Computed values

We ran GGA-PBEsol on TiZrMgBaO$_{6}$ (space group F-43m) and found that its ρ is 5.104 g/cm^3, its mean nearest-neighbour distance is 2.138 Å, its lattice parameter a is 8.022 Å and its average Mg-site bond length (12 nearest neighbors) is 2.837 Å.
When FeCo4Ni (space group P3m1) (-0.5% biaxial strain in the (0001) plane) is calculated with optB88-vdW, the volume is 10.8 A^3/atom.
We ran rSCAN on TiTaBa$_{2}$O$_{6}$ (space group P4/mmm) (remark: doubtful: it includes the strain energy of another functional's geometry) and found that its ΔE$_{f}$ is -3.37 eV per atom.
When Ti$_{3}$ZrO$_{8}$ (space group C222) (+1.2% biaxial strain in the (100) plane) is calculated with GFN1-xTB (tight binding), the calculated minimum vertical band gap is 1.726 eV.